DFT results

| Crystal | Symmetry | System | Theory | Remark | Result | expt. |
|---|---|---|---|---|---|---|
| GaInPAs | #31 | - | PBEsol+D3(BJ) | - | computed bandgap energy 0.4 eV | - |
| Mo2Ti3Si2C7 | #160 | -2.25% isotropic strain within the (0001) plane | HSE12 | - | volume per atom 12 A^3/atom | - |
| ScLaAl2Si2 | P-3m1 | - | PET-OMAD-S (machine-learned potential) | - | E_f -0.5 eV atom⁻¹ | - |
| InIrS | #31 | - | MS2 | - | E_f -0.2 eV atom⁻¹ | - |
| niobium diphosphide | #12 | - | DFT (r2SCAN) | - | a 8.874 angstrom; lattice parameter b 3.295 angstrom; c lattice constant 7.556 angstrom; theoretical density 5.326 g/cm³; average nearest-neighbor distance ⟨d_NN⟩ 2.462 angstrom; cell angle beta (conventional cell) 119.1 degrees | density = 5.392 g/cm³ (X-ray) |
| Zn2HgBeMg2Te6 | #5 | - | DFT-LDA | doubtful: it includes the strain energy of another functional's geometry | E_f -0.5 eV atom⁻¹ | - |
| GaInSTe2 | #9 | - | DFT (r2SCAN) | - | volume per atom 32 A^3/atom | - |
| LuSeO3F | P21/m | - | hybrid DFT (HSE06) | - | volume per atom 16 A^3/atom | - |
| RhIr2P3I5Cl | #8 | - | r2SCAN+rVV10 | doubtful: the gap is so narrow that the bands may be inverted | reciprocal of the direction-averaged inverse hole effective mass 0.566 m0 | - |
| Ba3CaTe4 | Cmmm | - | r2SCAN0 | - | computed minimum direct energy gap 3.162 eV | - |
| Cu3Ru5 | #187 | - | PET-OMAD-S (machine-learned potential) | - | volume per atom 13 A^3/atom | - |
| Sc4AsSbBi2 | #10 | - | TM | doubtful: it includes the strain energy of another functional's geometry | E_f -0.9 eV atom⁻¹ | - |